With B2GP-PLYP-D3(BJ)//ωB97X-D3(BJ), we obtain for gaseous Fe(acac)3 (name: tris(acetylacetonato)iron) (remark: this method's mean absolute error is over its lab check's limit) an adiabatic electron affinity of 1.93 eV.
With r²SCAN-D4//ωB97X-D3(BJ), we obtain for gaseous TaCl5(NCMe) (name: (acetonitrile)pentachlorotantalum) (remark: not checked against measurements; the ion may have a lower form) an adiabatic electron affinity of 1.98 eV.
Calculations on gaseous Zr(NHtBu)(OMe)3 (name: (tert-butylamido)trimethoxozirconium) with r²SCAN-D4//ωB97X-D3(BJ) (remark: not checked against measurements; the ion is at best metastable) yield an adiabatic electron affinity of -0.30 eV and a VDE of the anion of 0.60 eV.
With CCSD(T)//ωB97X-D3(BJ), we obtain for gaseous ZnMe(tBu) (name: (tert-butyl)(methyl)zinc) (remark: not checked against measurements; more diffuse functions might bind the anion more; the ion is at best metastable) an adiabatic electron affinity of -0.36 eV and a VDE of the anion of 0.24 eV.
Calculations on gaseous Ni(CO)3 (name: tricarbonylnickel) with B2GP-PLYP-D3(BJ)//ωB97X-D3(BJ) (remark: this method's mean absolute error is over its lab check's limit; spin-contaminated) yield an adiabatic electron affinity of 0.88 eV.
Calculations on gaseous BH(tBu)2 (name: bis(tert-butyl)borane) with B2GP-PLYP-D3(BJ)//ωB97X-D3(BJ) (remark: not checked against measurements; more diffuse functions might bind the anion more; the ion is at best metastable) yield an adiabatic electron affinity of -0.32 eV and a VDE of the anion of 0.06 eV.
Calculations on gaseous V(NtBu)I3 (name: (tert-butylimido)triiodovanadium) with r²SCAN-D4//ωB97X-D3(BJ) (remark: not checked against measurements; the double hybrid and the other functionals disagree) yield an adiabatic electron affinity of 2.77 eV.
With B2GP-PLYP-D3(BJ)//ωB97X-D3(BJ), we obtain for gaseous Zr(OMe)4(PH3) (name: tetramethoxo(phosphine)zirconium) (remark: not checked against measurements; the ion is at best metastable) an adiabatic electron affinity of -0.46 eV and a VDE of the anion of 0.66 eV.
With PBE0-D3(BJ)//ωB97X-D3(BJ), we obtain for gaseous CoCp(CO)(N2) (name: carbonyl(cyclopentadienyl)(dinitrogen)cobalt) (remark: not checked against measurements; the double hybrid and the other functionals disagree; a ground state's spin is unsure; another form is lower in this method) an adiabatic electron affinity (anion is a weakly bound complex of fragments) of 0.66 eV.
Calculations on gaseous Zr(NMe2)3(O2CH) (name: tris(dimethylamido)(formato)zirconium) with PBE0-D3(BJ)//ωB97X-D3(BJ) (remark: not checked against measurements; the ion is at best metastable) yield an adiabatic electron affinity of -0.17 eV and a VDE of the anion of 0.28 eV.
With ωB97M-V//ωB97X-D3(BJ), we obtain for gaseous Y(NH2)(OEt) (name: amido(ethoxo)yttrium) (remark: not checked against measurements) an adiabatic electron affinity of 0.78 eV.
With r²SCAN-D4//ωB97X-D3(BJ), we obtain for gaseous Al(OH2) (name: aquaaluminium) (remark: not checked against measurements; a structure keeps a stray imaginary mode; the neutral has a lower form; this method's vertical and adiabatic electronic energies are in an impossible order, so at least one is poor) an adiabatic electron affinity (rearranged anion) of 2.84 eV.
With r²SCAN-D4//ωB97X-D3(BJ), we obtain for gaseous SbH(NEtMe)2 (name: bis(ethylmethylamido)hydridoantimony) (remark: not checked against measurements; the ion is at best metastable) an adiabatic electron affinity of 0.25 eV and a VDE of the anion of 1.21 eV.
With r²SCAN-D4//ωB97X-D3(BJ), we obtain for gaseous Mo(NtBu) (name: (tert-butylimido)molybdenum) (remark: not checked against measurements; a ground state's spin is unsure; this method's vertical and adiabatic electronic energies are in an impossible order, so at least one is poor) an adiabatic electron affinity of 1.02 eV.
With B2GP-PLYP-D3(BJ)//ωB97X-D3(BJ), we obtain for gaseous MoCl2(NCMe) (name: (acetonitrile)dichloromolybdenum) (remark: not checked against measurements; a ground state's spin is unsure; the ion may have a lower form) an adiabatic electron affinity of 1.62 eV.
With ωB97M-V//ωB97X-D3(BJ), we obtain for gaseous W(CO)3 (name: tricarbonyltungsten) an adiabatic electron affinity of 1.68 eV.
With B2GP-PLYP-D3(BJ)//ωB97X-D3(BJ), we obtain for gaseous NiO2 (name: nickel dioxide) (remark: this method's mean absolute error is over its lab check's limit; a ground state's spin is unsure) an adiabatic electron affinity of 4.02 eV.
Calculations on gaseous MoCl(NCMe)2 (name: bis(acetonitrile)chloromolybdenum) with r²SCAN-D4//ωB97X-D3(BJ) (remark: not checked against measurements; the ion may have a lower form) yield an adiabatic electron affinity of 1.34 eV.
Calculations on gaseous MnCp(NCMe) (name: (acetonitrile)(cyclopentadienyl)manganese) with ωB97M-V//ωB97X-D3(BJ) (remark: not checked against measurements; a ground state's spin is unsure; spin-contaminated) yield an adiabatic electron affinity of 0.09 eV.
With r²SCAN-D4//ωB97X-D3(BJ), we obtain for gaseous WCp(CO)2 (name: dicarbonyl(cyclopentadienyl)tungsten) (remark: a ground state's spin is unsure) an adiabatic electron affinity of 1.81 eV.
Calculations on gaseous SnMe3(OMe) (name: methoxotrimethyltin) with CCSD(T)//ωB97X-D3(BJ) (remark: not checked against measurements; the ion is at best metastable) yield an adiabatic electron affinity of -0.35 eV and a VDE of the anion of 1.27 eV.
With PBE0-D3(BJ)//ωB97X-D3(BJ), we obtain for gaseous ZrF4(AsH3) (name: (arsine)tetrafluorozirconium) (remark: not checked against measurements; another form is lower in this method) an adiabatic electron affinity (anion is a weakly bound complex of fragments) of 0.44 eV and an anion vertical detachment energy (anion consists of loosely bound fragments) of 2.08 eV.
Calculations on gaseous HfCl3(NCMe) (name: (acetonitrile)trichlorohafnium) with ωB97M-V//ωB97X-D3(BJ) (remark: not checked against measurements) yield an adiabatic electron affinity of 2.70 eV.
Calculations on gaseous InCl(iPr-amd) (name: chloro(N,N'-diisopropylacetamidinato)indium) with ωB97M-V//ωB97X-D3(BJ) (remark: not checked against measurements) yield an adiabatic electron affinity of 2.24 eV.